DFT results

At the r2SCAN meta-GGA level, wurtzite-derived Zn2PN3 (biaxially strained by +2% in the (010) plane, cell otherwise fixed) shows a mean NN distance of 1.771 Å, a shortest N–X distance (X in the first shell) of 1.625 Å and a longest N–X distance (X = first-shell neighbor) of 1.749 Å. According to r2SCAN meta-GGA, ordered Cd0.2Hg0.4Zn0.4Se (#160) (in the unit cell of CdHg2Zn2S5) has a mean NN distance of 2.436 Å and an average of the 4 shortest interatomic distances from the Se site of 2.476 Å. At the r2SCAN meta-GGA level, vanadium digermanide (#139) (shear strain of +1.8% between the [001] and [110] directions) shows a mean NN distance of 2.631 Å, a shortest V–X distance (X in the first shell) of 2.631 Å and a longest V–X distance (X = first-shell neighbor) of 2.773 Å. At the DFT (PBEsol) level, GaSc2N3 (#71) (in the unit cell of Sc2AlN3) shows a mean NN distance of 2.143 Å and an average of the 6 shortest interatomic distances from the Ga site of 2.156 Å. According to rVV10, VHf2S3Se3 (#156) (in the unit cell of Hf2SnS3Se3) has a mean NN distance of 2.604 Å and an average of the 6 shortest interatomic distances from the V site of 2.490 Å. According to r2SCAN meta-GGA, ZnAgCdPt (#99) (in the unit cell of PtAuAgZn) has a mean NN distance of 2.709 Å and an average of the 12 shortest interatomic distances from the Cd site of 2.881 Å. At the r2SCAN meta-GGA level, Cu3NiMg2 (#166) (in the unit cell of Mg2IrCu3) shows a mean NN distance of 2.578 Å and an average of the 12 shortest interatomic distances from the Ni site of 2.700 Å. According to r2SCAN meta-GGA, WTa2N3 (#190) (in the unit cell of Ta2NbN3) has a mean NN distance of 2.078 Å and an average of the 6 shortest interatomic distances from the W site of 2.170 Å. According to r2SCAN meta-GGA, AlMn2Ge (#107) (in the unit cell of Mn2GaGe) (remark: doubtful: the cells may be in different spin or electronic states, so their differences needn't come from the stated change) has a mean NN distance of 2.519 Å and an average of the 10 shortest interatomic distances from the Al site of 2.774 Å. According to r2SCAN meta-GGA, epsilon-iron (shear strain of +1.5% between the [0001] and [1-100] directions) has a mean NN distance of 2.364 Å, a shortest Fe–X distance (X in the first shell) of 2.364 Å and a longest Fe–X distance (X = first-shell neighbor) of 2.434 Å. According to r2SCAN meta-GGA, TlAgSe (#62) (in the unit cell of AgTlTe) has a mean NN distance of 2.927 Å and an average of the 4 shortest interatomic distances from the Se site of 2.918 Å. At the r2SCAN meta-GGA level, AgNi4Zr (#216) (biaxially strained by +2.4% in the (001) plane, cell otherwise fixed) shows a mean NN distance of 2.549 Å, a shortest Ni–X distance (X in the first shell) of 2.413 Å and a longest Ni–X distance (X = first-shell neighbor) of 2.466 Å. At the r2SCAN meta-GGA level, VZrHfN3 (#156) (in the unit cell of HfZrTiN3) shows a mean NN distance of 2.199 Å and an average of the 6 shortest interatomic distances from the V site of 2.171 Å. According to r2SCAN meta-GGA, ZrTaC2 (#59) (in the unit cell of TaNbC2) has a mean NN distance of 2.205 Å and an average of the 6 shortest interatomic distances from the Zr site of 2.268 Å. At the HSE06 hybrid DFT level, K2GeH6 (#225) (in the unit cell of K2SiH6) shows a mean NN distance of 1.927 Å and an average of the 6 shortest interatomic distances from the Ge site of 1.685 Å. At the r2SCAN meta-GGA level, Zn4OTe3 (#215) (biaxially strained by +3% in the (001) plane, cell otherwise fixed) shows a mean NN distance of 2.336 Å, a shortest O–X distance (X in the first shell) of 2.124 Å and a longest O–X distance (X = first-shell neighbor) of 2.124 Å. According to r2SCAN meta-GGA, AuRbCsSb (#11) (in the unit cell of CsRbAgSb) has a mean NN distance of 3.221 Å and an average of the 2 shortest interatomic distances from the Au site of 2.670 Å. According to r2SCAN meta-GGA, Al2NaS3I (#8) (in the unit cell of AgAl2S3I) has a mean NN distance of 2.326 Å and an average of the 4 shortest interatomic distances from the Na site of 2.694 Å. According to r2SCAN meta-GGA, PbSn3Te3Se (Amm2) (remark: doubtful: the cells may differ in a second way, such as a distortion that only some of them made, so their differences needn't come from the stated change) has a mean NN distance of 3.013 Å. According to r2SCAN+rVV10, PdTeO3 (#11) (biaxially strained by +1% in the (001) plane, cell otherwise fixed) has a mean NN distance of 1.928 Å, a shortest Te–X distance (X in the first shell) of 1.887 Å and a longest Te–X distance (X = first-shell neighbor) of 1.960 Å. At the r2SCAN meta-GGA level, GaSbO4 (C2/m) (on the lattice of ScSbO4) shows a mean NN distance of 1.955 Å and an average of the 6 shortest interatomic distances from the Ga site of 2.095 Å. At the r2SCAN meta-GGA level, La2Ge2Se (#166) (shear strain of +2.25% between the [0001] and [11-20] directions) shows a mean NN distance of 2.874 Å, a shortest La–X distance (X in the first shell) of 3.113 Å and a longest La–X distance (X = first-shell neighbor) of 3.379 Å. According to r2SCAN meta-GGA, tetragonal lead titanate (#99) (shear strain of +3.6% between the [100] and [001] directions) has a mean NN distance of 1.983 Å, a shortest O–X distance (X in the first shell) of 1.762 Å and a longest O–X distance (X = first-shell neighbor) of 2.013 Å. According to rVV10, α-oxygen (at 3 GPa) (remark: doubtful) has a mean NN distance of 1.226 Å, a shortest O–X distance (X in the first shell) of 1.226 Å, a longest O–X distance (X = first-shell neighbor) of 1.226 Å and a volume strain εV of -21.23 %. According to DFT (PBEsol), Au6As3Te2Se (Cm) has a mean NN distance of 2.581 Å, a unit-cell edge length c of 6.589 Å and a mean distance between the As site and its first-shell neighbors of 2.758 Å. According to r2SCAN meta-GGA, Ta5Fe (P4/mmm) (+2.4% biaxial strain in the (100) plane, other dimensions held) has a mean NN distance of 2.817 Å, a shortest Ta–X distance (X in the first shell) of 2.755 Å and a longest Ta–X distance (X = first-shell neighbor) of 3.520 Å. At the HSE06 hybrid DFT level, HgZn3SeTe3 (Pmm2) (+2.25% shear strain between [100] and [010]) shows a mean NN distance of 2.607 Å, a shortest Te–X distance (X in the first shell) of 2.653 Å and a longest Te–X distance (X = first-shell neighbor) of 2.802 Å. At the r2SCAN meta-GGA level, GaAcCaO4 (#107) (in the unit cell of SrAcGaO4) shows a mean NN distance of 2.118 Å and an average of the 9 shortest interatomic distances from the Ca site of 2.666 Å. At the HSE06 hybrid DFT level, AgLaCaSeTe2 (#63) (in the unit cell of SrLaAgSeTe2) shows a mean NN distance of 2.887 Å and an average of the 9 shortest interatomic distances from the Ca site of 3.487 Å. At the r2SCAN meta-GGA level, rubidium tetrafluoroaurate (#71) (remark: doubtful: two programs disagree under PBEsol) shows a mean NN distance of 2.076 Å and a cell length a of 5.196 Å. According to r2SCAN meta-GGA, Si2CSn (#42) (biaxially strained by +3% in the (010) plane, cell otherwise fixed) has a mean NN distance of 2.025 Å, a shortest Sn–X distance (X in the first shell) of 2.289 Å and a longest Sn–X distance (X = first-shell neighbor) of 2.289 Å. At the DFT (PBEsol) level, AuAgW10 (#12) (in the unit cell of Ta10AgAu) shows a mean NN distance of 2.730 Å and an average of the 14 shortest interatomic distances from the W site of 3.020 Å.